Computed values

When the reaction AlMe3 → AlMe2* + Me* (dissociative adsorption) on clean buckled-dimer Ge(100)-p(2×2) (periodic surface cell, 1.28 nm²) is calculated with rev-vdW-DF2//r2SCAN+rVV10 (remark: not checked against measurements), the reaction energy ΔE, separated reactants → product is -1.46 eV and the energy of the product at the best site found, relative to the separated reactants is -1.59 eV. When scission of surface-bound CCHCHCHCO into surface-bound CHCHCHC and CO on Ir(100) is calculated with r2SCAN+rVV10//rev-vdW-DF2 (remark: not checked against measurements), the ΔE_rxn (species adsorbed separately) is -1.19 eV. When the reaction Ta(NH2)(Cp)* + H* → Ta(NH2)* + CpH* on N-terminated ε-TaN(10-11) is calculated with optB88-vdW//rev-vdW-DF2 (remark: this method puts whole depositions too far uphill), the ΔE_rxn (species adsorbed separately) is 1.35 eV. We ran optB88-vdW//rev-vdW-DF2 on the reaction CH3OH* → CH2OH* + H* on Ru(10-15) precovered with 5.9 C2H5 per nm² (1.35 nm² cell) (remark: not checked against measurements; the layer rearranges into a higher form than its reference, and a lower one may exist; the layer rearranges into a lower form than its reference; the layer has a lower arrangement that the search missed; the search may have missed a lower arrangement of the layer) and found that its ΔE_rxn (species adsorbed separately) is 0.21 eV.